* CdI2-type platinum diselenide, two-dimensional (2D) nanosheet, 3-layer slab: LDA+SOC work function φ 5.0 eV
* tetragonal LaBC (No. 107), $\mathrm{Lu_{La}}$, sublattice concentration 1/8: PET-MAD-S 1.6 (machine-learned potential) substitutional energy 0.2 eV
* trigonal Ti$_{3}$AlN$_{4}$(11$\bar{2}$0) surface (No. 156), t$_{film}$ = 6.4 Å: r²SCAN density of states within about 0.2 eV of the Fermi energy 0.336 states/eV per atom
* alpha-quartz germania (No. 154), $\mathrm{N_{O}}$, with 16.7% nitrogen: PBE total magnetization of the cell 1 μ_B, maximum atom-resolved spin moment 0.966 μ_B
* rhombohedral GST124 (No. 160), two-dimensional (2D) nanosheet, layer number N = 1: LDA (remark: doubtful) E$_{vac}$ − E$_{VBM}$ 5.4 eV
* GaAl5Sb6 (P3m1), Zn substituting for Al (site 1 of 5), 1 in 15: SCAN (remark: doubtful: it includes the strain energy of another functional's geometry) substitutional energy 0.7 eV
* Hf$_{2}$ZrS$_{6}$, neutral $\mathrm{V_{S}}$ (next to 3 Hf) in a sheet, supercell size: 27 atoms: PBE work function φ 5.0 eV
* BP, (10-10) film, about 8 Å thick, with Ga for the outermost B: PBE density of states within about 0.2 eV of the Fermi energy 0.360 states/eV per atom